* BaSb$_{3}$ (space group P2$_{1}$/c), at 2 gigapascals: HSE06 computed band gap 0.75 eV
* stannite silver zinc tin sulfide, at 3 gigapascals: HSE06 computed band gap 1.51 eV
* Na$_{8}$SF$_{6}$ (space group R$\bar{3}$): HSE06 computed band gap 4.25 eV
* AgCu (space group P4/mmm), -1% strain applied along the [100] axis: MN12-SX computed band gap 0.00 eV
* Zr2MnIr2CuAl2 (space group Fmm2), +2.25% biaxial strain in the (100) plane, other dimensions held: PBEsol computed band gap 0.00 eV
* Ti$_{2}$MnIr$_{2}$PdAl$_{2}$ (space group P$\bar{4}$m2), biaxially strained by +0.8% in the (001) plane: r2SCAN computed band gap 0.00 eV
* MgCd2Te3 (space group Cc): HSE06 computed band gap 2.09 eV
* SrZnF$_{4}$ (space group I4$_{1}$/a), biaxially strained by +1% in the (100) plane: SCAN computed band gap 5.79 eV
* Gd$_{2}$CN$_{2}$O$_{2}$ (space group P$\bar{3}$m1), biaxially strained by +1.6% in the (0001) plane: vdW-DF2 computed band gap 2.64 eV
* Ta$_{2}$Pt (space group I4/mmm): MS0 computed band gap 0.00 eV
* ordered InAu$_{2}$Sb$_{0.5}$As$_{0.5}$ (space group I4/mmm): PBEsol computed band gap 0.00 eV
* Ba$_{3}$Nb$_{2}$TiO$_{9}$ (space group P$\bar{3}$m1): HSE06 computed band gap 0.00 eV
* Nb$_{4}$VRu$_{5}$ (space group P4/mmm): PBEsol computed band gap 0.00 eV
* NiPtF6 (space group P312): HSE06 computed band gap 4.03 eV
* ordered Zr$_{5}$Mo$_{0.5}$W$_{0.5}$ (space group P$\bar{1}$): HSE06 computed band gap 0.00 eV
* CsAlSe$_{2}$ (space group C2/c), keeping the CsGaSe$_{2}$ lattice: SOGGA computed band gap 2.78 eV
* Mn$_{4}$NiGa$_{5}$ (space group P4/mmm): v2-sregTM computed band gap 0.00 eV
* MnFe$_{3}$Ga$_{4}$ (space group P4/mmm): LDA computed band gap 0.00 eV
* TaW$_{2}$Ga (space group Ama2), keeping the TaW$_{2}$Sn lattice: PBEsol computed band gap 0.00 eV
* TiAuF$_{6}$ (space group Fm$\bar{3}$m): PBEsol computed band gap 0.00 eV
* Au$_{4}$Ag$_{2}$Cd$_{3}$ (space group C2/m), -2.4% biaxial strain in (010), no Poisson relaxation: HSE12s computed band gap 0.00 eV
* Ca$_{2}$SnPbAsP (space group P4mm): HSE06 computed band gap 0.00 eV
* FeIr3 (space group Pm-3m), on the lattice of UIr3: HISS computed band gap 0.00 eV
* FePdS$_{2}$ (space group P$\bar{6}$m2), -2% strain applied along the [0001] axis: HSE06 computed band gap 0.00 eV